[PBEsol] In2GeO2 [C2/c]: mean distance from the In site to its 2 nearest neighbours = 2.458 Å